Simulation summary

According to DFT-PBEsol, BaSrSb4O12 (space group #10) has a volume of 15.1 Å^3/atom.